Calculated properties

compound	symmetry	functional	volume [Å^3/atom]
MnNbTe4	P2/m	r²SCAN+rVV10	27.7
Sr4AlNbO8	P21/c	r2SCAN	14.6